hexagonal Zr2N2Se (P6_3/mmc), substitutional F on the Se site, in the growth that favours it most | r2SCAN with HSE06 band edges | charge-state +1 formation energy (EF at the VB maximum): -0.33 eV | charge-state 0 formation energy (EF at the VB maximum): 0.81 eV